With DFT-r2SCAN, we obtain for cubic Ni₁₆Cu₆Si₇ (#225) (spin polarization neglected) a formation energy of -0.33 eV per atom.
With r2SCAN+rVV10, we obtain for InI3 (Pmmn) a density of 4.76 g/cm³ and a cohesive energy of 2.32 eV/atom. In experiments on InI3 (P21/c), the cohesive energy is 2.06 eV per atom (heats of formation). In experiments on InI3 (monoclinic, P21/c), the density is 4.69 g/cm³ (298 K).
With DFT-PBEsol, we obtain for ThCr2Si2-type SrCo₂Si₂ a theoretical band gap of 0.00 eV.
Calculations on cubic TaNi₆Al (#225) with DFT-r2SCAN yield a density of 10.13 g/cm³, an energy above competing phases of 36 meV/atom, a cohesive energy of 5.31 eV/atom and a states at Fermi level of 0.16 per eV per atom.